Compound	Space group	System	Method	Remark	Result
ZnTlAlSe$_3$Te	P1	-	evGW@r²SCAN	-	theoretical minimum direct band gap 1.531 eV
Li$_2$HgSiSe$_3$Te	Cm	-	GGA-PBEsol	-	volume 24.9 Å³/atom
InAl$_3$AsSb$_3$	R3m	-	PET-OMat-S (machine-learned potential)	-	volume 29.9 Å³/atom
Te	P3$_1$21	under +1.5% shear between [0001] and [1-100]	GGA-PBEsol	doubtful: it relaxed to a cell whose proportions differ from the given one's by over 8%	energy relative to the unstrained structure 1.049 meV per atom; shear stress 0.707 GPa
PdCuGa$_2$	Fm-3m	-	GGA-PBEsol	-	volume 13.9 Å³/atom
GaAl$_3$Sb$_3$As	R3m	-	GGA-PBEsol	-	formation energy -0.17 eV atom⁻¹
ScPtGa	P6$_3$/mmc	-	HSE06 hybrid DFT	-	DOS within ~0.2 eV of E$_F$ 0.294 states/eV per atom; Voigt–Reuss–Hill shear modulus 56.71 GPa; polycrystalline Young's modulus (Hill) 148.9 GPa; elastic tensor component C$_{11}$ 279.1 GPa; elastic tensor component C$_{12}$ 141.2 GPa; elastic tensor component C$_{13}$ 73.37 GPa
Ca2AgCd	P4/mmm	-	GGA-PBEsol	-	DOS within ~0.2 eV of E$_F$ 0.782 states/eV per atom; Voigt–Reuss–Hill shear modulus 18.47 GPa; polycrystalline Young's modulus (Hill) 47.85 GPa; elastic tensor component C$_{11}$ 66.42 GPa; elastic tensor component C$_{12}$ 18.07 GPa; elastic tensor component C$_{13}$ 32.17 GPa
MgTlSb	P4/nmm	-	r2SCAN meta-GGA	-	a-axis lattice constant 4.860 Å; ρ 6.525 g/cm^3; avg. NN distance r$_{NN}$ 3.045 Å
MgCd$_5$S$_4$TeSe	Cm	-	SevenNet-0 (machine-learned potential)	-	compression modulus 46 GPa
Ti$_3$NbC$_2$N$_2$	Cmmm	-	AM05	-	volume 9.9 Å³/atom
Sc$_4$PdNi$_2$Cu	R-3m	ε$_{biax}$ = -0.5% in the (10-10) plane	GAM	-	volume 17.4 Å³/atom
Na$_2$YScS$_4$	P2/m	-	DFT-LDA	-	volume 20.1 Å³/atom
CaMg$_2$Al$_2$Se$_6$	P1	-	BLYP	-	volume 30.1 Å³/atom
AgZnHgI$_5$	P1	-	r2SCAN meta-GGA	-	mean Zn–neighbor distance (4 nearest neighbors) 2.632 Å
MgNa$_2$SnTe$_4$	I-4	with the lattice vectors of MgAg$_2$SnTe$_4$	v2-sregTM	-	theoretical minimum direct band gap 2.011 eV